DFT results

Formula, Space group, System, Method, Remark, Result
monoclinic HfO2, P21/c, "Si on Hf's site, net spin 1 μB at charge +1 and 0 μB at charge 0", DD-r2SCAN + one-dimensional multiphonon theory with HSE06 coupling, "the host also self-traps holes; from an extrapolated curve; near or past the s-wave limit, so it only shows fast capture; such values missed their lab check badly, and real capture can be far faster", direct multiphonon capture cross-section at 300 K (hole capture at charge 0) 1.6e-14 cm²
beta-Si3N4, P63/m, "C incorporated on the Si sublattice next to interstitial H, overall spin moment 0 μB when the defect charge is -1, 1 μB when it is -2", HSE06 + one-dimensional multiphonon theory, "it has rearranged away from the named sites; one charge is never the lowest (negative U); one vibration describes it poorly; from an extrapolated curve; such values missed their lab check badly, and real capture can be far faster", direct multiphonon capture cross-section at 300 K (electron capture at charge -1) 1.3e-23 cm²; direct multiphonon capture cross-section at 450 K (electron capture at charge -1) 1.9e-21 cm²; direct multiphonon capture coefficient at 300 K (electron capture at charge -1) 1.8e-16 cm³/s; activation energy of the capture cross-section near 300 K (electron capture at charge -1) 0.35 eV
diamond cubic Si, Fd-3m, "substitutional Ni impurity, overall spin moment 0 μB when the defect charge is 0, 1 μB when it is -1", HSE06 + one-dimensional multiphonon theory, "the spin is unsure; the carrier changes its orbital on the way; from an extrapolated curve; such values missed their lab check badly, and real capture can be far faster", direct multiphonon capture cross-section at 300 K (electron capture at charge 0) 2.1e-19 cm²; direct multiphonon capture cross-section at 150 K (electron capture at charge 0) 9.3e-21 cm²; direct multiphonon capture cross-section at 450 K (electron capture at charge 0) 1e-18 cm²; direct multiphonon capture coefficient at 300 K (electron capture at charge 0) 4.4e-12 cm³/s; activation energy of the capture cross-section near 300 K (electron capture at charge 0) 0.11 eV
4H-SiC, -, "interstitial N, overall spin moment 0 μB when the defect charge is +1, 1 μB when it is 0", HISS + one-dimensional multiphonon theory with HSE06 coupling, "from an extrapolated curve; other routes probably dominate; such values missed their lab check badly, and real capture can be far faster", direct multiphonon capture cross-section at 300 K (electron capture at charge +1) 3.8e-24 cm²
wurtzite GaN, P63mc, "interstitial Ni, overall spin moment 1 μB when the defect charge is +1, 0 μB when it is 0", r2SCAN + one-dimensional multiphonon theory with HSE06 coupling, "from an extrapolated curve; depends on where the coupling is taken; such values missed their lab check badly, and real capture can be far faster", direct multiphonon capture cross-section at 300 K (hole capture at charge 0) 7.3e-17 cm²
β-Ga2O3, C2/m, "vacancy of Ga, on the Ga site with 4 O neighbours at a mean 1.84 Å, net spin 2 μB at charge -1 and 1 μB at charge -2, in a metastable form at charge -1", HSE06 + one-dimensional multiphonon theory, "one charge is never the lowest (negative U); the carrier changes its orbital on the way; from an extrapolated curve; such values missed their lab check badly, and real capture can be far faster", direct multiphonon capture cross-section at 300 K (electron capture at charge -1) 2.2e-20 cm²; direct multiphonon capture cross-section at 150 K (electron capture at charge -1) 1.1e-21 cm²; direct multiphonon capture cross-section at 450 K (electron capture at charge -1) 1.8e-19 cm²; direct multiphonon capture coefficient at 300 K (electron capture at charge -1) 5e-13 cm³/s; activation energy of the capture cross-section near 300 K (electron capture at charge -1) 0.13 eV
alpha-quartz SiO2, P3221, "Hf incorporated on the Si sublattice next to interstitial H, overall spin moment 0 μB when the defect charge is +1, 1 μB when it is 0", DD-r2SCAN + one-dimensional multiphonon theory with HSE06 coupling, "one charge is never the lowest (negative U); from an extrapolated curve; near or past the s-wave limit, so it only shows fast capture; depends on where the coupling is taken; such values missed their lab check badly, and real capture can be far faster", direct multiphonon capture cross-section at 300 K (electron capture at charge +1) 5.5e-16 cm²
bixbyite In2O3, Ia-3, "Fe on In's site, on the In site with 6 O neighbours at a mean 2.19 Å, net spin 4 μB at charge +1 and 5 μB at charge 0", HISS + one-dimensional multiphonon theory with HSE06 coupling, "other routes probably dominate; such values missed their lab check badly, and real capture can be far faster", direct multiphonon capture cross-section at 300 K (electron capture at charge +1) 1.7e-23 cm²
InGaZnO4, P2/m, "Mn incorporated on the Ga sublattice, no cation disorder, net spin moment per supercell 2 μB in charge state +2 and 3 μB in charge state +1", HSE06 + one-dimensional multiphonon theory, "such values missed their lab check badly, and real capture can be far faster", direct multiphonon capture cross-section at 300 K (hole capture at charge +1) 2.6e-21 cm²; direct multiphonon capture cross-section at 150 K (hole capture at charge +1) 9.5e-24 cm²; direct multiphonon capture cross-section at 450 K (hole capture at charge +1) 3.7e-20 cm²; direct multiphonon capture coefficient at 300 K (hole capture at charge +1) 2.1e-14 cm³/s; activation energy of the capture cross-section near 300 K (hole capture at charge +1) 0.19 eV
HfZrO4, Pc, "Ga incorporated on the Hf sublattice, total magnetic moment 2 μB for q = +1 and 1 μB for q = 0, metastable configuration at q = +1", HSE06 + one-dimensional multiphonon theory, "the same atoms are lower as another defect; the host also self-traps holes; from an extrapolated curve; near or past the s-wave limit, so it only shows fast capture; such values missed their lab check badly, and real capture can be far faster", direct multiphonon capture cross-section at 300 K (hole capture at charge 0) 3e-15 cm²; direct multiphonon capture cross-section at 150 K (hole capture at charge 0) 1.8e-15 cm²; direct multiphonon capture cross-section at 450 K (hole capture at charge 0) 3.9e-15 cm²; direct multiphonon capture coefficient at 300 K (hole capture at charge 0) 2.2e-08 cm³/s; activation energy of the capture cross-section near 300 K (hole capture at charge 0) 0.02 eV
α-Al2O3, -, "Ga incorporated on the Al sublattice, overall spin moment 0 μB when the defect charge is 0, 1 μB when it is -1", HISS + one-dimensional multiphonon theory with HSE06 coupling, "one charge is never the lowest (negative U); from an extrapolated curve; such values missed their lab check badly, and real capture can be far faster", direct multiphonon capture cross-section at 300 K (electron capture at charge 0) 3.3e-16 cm²
zinc-blende InP, F-43m, "Au incorporated on the In sublattice, overall spin moment 3 μB when the defect charge is +1, 2 μB when it is 0", r2SCAN + one-dimensional multiphonon theory with HSE06 coupling, "the spin is unsure; a lower electronic state was found; one charge would lose its carrier to a band; such values missed their lab check badly, and real capture can be far faster", direct multiphonon capture cross-section at 300 K (hole capture at charge 0) 1.4e-15 cm²
w-AlN, -, "Y incorporated on the Al sublattice next to an Al vacancy defect, overall spin moment 3 μB when the defect charge is 0, 2 μB when it is -1", HSE06 + one-dimensional multiphonon theory, "the spin is unsure; other routes probably dominate; depends on where the coupling is taken; such values missed their lab check badly, and real capture can be far faster", direct multiphonon capture cross-section at 300 K (hole capture at charge -1) 1.5e-18 cm²; direct multiphonon capture cross-section at 150 K (hole capture at charge -1) 1.5e-18 cm²; direct multiphonon capture cross-section at 450 K (hole capture at charge -1) 2.5e-18 cm²; direct multiphonon capture coefficient at 300 K (hole capture at charge -1) 1.4e-11 cm³/s; activation energy of the capture cross-section near 300 K (hole capture at charge -1) 0.02 eV
zircon-type HfSiO4, -, "Si vacancy defect, overall spin moment 2 μB when the defect charge is -2, 1 μB when it is -3", HISS + one-dimensional multiphonon theory with HSE06 coupling, "one charge is never the lowest (negative U); the spin is unsure; from an extrapolated curve; other routes probably dominate; such values missed their lab check badly, and real capture can be far faster", direct multiphonon capture cross-section at 300 K (hole capture at charge -3) 1.5e-19 cm²
zinc-blende SiGe, -, "interstitial vanadium, ordered-alloy cell, spin magnetization 2 μB with defect charge +1 and 1 μB with defect charge 0, defect charge +1 taken in a metastable atomic arrangement", HISS + one-dimensional multiphonon theory with HSE06 coupling, "a lower electronic state was found; the spin is unsure; the carrier changes its orbital on the way; from an extrapolated curve; near or past the s-wave limit, so it only shows fast capture; such values missed their lab check badly, and real capture can be far faster", direct multiphonon capture cross-section at 300 K (electron capture at charge +1) 1.4e-13 cm²
zinc-blende GaAs, -, "As vacancy defect, overall spin moment 0 μB when the defect charge is +3, 1 μB when it is +2", r2SCAN + one-dimensional multiphonon theory with HSE06 coupling, "one charge is never the lowest (negative U); one charge would lose its carrier to a band; depends on where the coupling is taken; such values missed their lab check badly, and real capture can be far faster", direct multiphonon capture cross-section at 300 K (hole capture at charge +2) 1.2e-20 cm²
hexagonal La2O3, -, "O vacancy defect, O site with La coordination number 6 and average bond distance 2.73 Å, supercell moment 0 μB for charge +2, 1 μB for charge +1, metastable atomic arrangement for charge +2", HSE06 + one-dimensional multiphonon theory, "from an extrapolated curve; other routes probably dominate; depends on where the coupling is taken; such values missed their lab check badly, and real capture can be far faster", direct multiphonon capture cross-section at 300 K (electron capture at charge +2) 4.9e-18 cm²; direct multiphonon capture cross-section at 150 K (electron capture at charge +2) 4.1e-19 cm²; direct multiphonon capture cross-section at 450 K (electron capture at charge +2) 2.4e-17 cm²; direct multiphonon capture coefficient at 300 K (electron capture at charge +2) 5.7e-11 cm³/s; activation energy of the capture cross-section near 300 K (electron capture at charge +2) 0.11 eV
monoclinic ZrO2, P21/c, "S on O's site, on the O site with 3 Zr neighbours at a mean 2.09 Å, net spin 1 μB at charge +1 and 0 μB at charge 0", DD-r2SCAN + one-dimensional multiphonon theory with HSE06 coupling, "it has rearranged away from the named sites; one charge is never the lowest (negative U); the host also self-traps holes; depends on where the coupling is taken; such values missed their lab check badly, and real capture can be far faster", direct multiphonon capture cross-section at 300 K (hole capture at charge 0) 1.1e-17 cm²
diamond-cubic Ge, Fd-3m, "interstitial Zn, overall spin moment 0 μB when the defect charge is +2, 1 μB when it is +1", HSE06 + one-dimensional multiphonon theory, "other routes probably dominate; such values missed their lab check badly, and real capture can be far faster", direct multiphonon capture cross-section at 300 K (hole capture at charge +1) 1e-20 cm²; direct multiphonon capture cross-section at 150 K (hole capture at charge +1) 3.5e-21 cm²; direct multiphonon capture cross-section at 450 K (hole capture at charge +1) 1.7e-20 cm²; direct multiphonon capture coefficient at 300 K (hole capture at charge +1) 1.9e-13 cm³/s; activation energy of the capture cross-section near 300 K (hole capture at charge +1) 0.04 eV